Computed values

With Boltzmann equation in r2SCAN+rVV10, we obtain for GeTe2 (I-42d) a fraction of the phonon thermal conductivity carried by interband tunneling at 300 K (r2SCAN BTE) of 4.67 %, a κ_L,max/κ_L,min at 300 K (r2SCAN, BTE) of 1.69, a lowest principal lattice thermal conductivity at 300 K from the phonon Boltzmann equation with r2SCAN force constants of 1.04 W m⁻¹ K⁻¹, an average phonon linewidth-to-frequency ratio at 300 K from the Boltzmann transport equation with r2SCAN of 1.59 %, an average lattice thermal conductivity at 300 K from the Boltzmann transport equation with r2SCAN of 1.29 W m⁻¹ K⁻¹ and a r²SCAN+rVV10 κ_l,avg at T = 300 K and grain size d = 20 nm of 0.740 W m⁻¹ K⁻¹.